DFT results

At the DFT-r2SCAN level, MgCo4Ga11 (space group P2/m, no. 10) shows an avg. Im ε_inter for λ from 800 to 2500 nm of 19.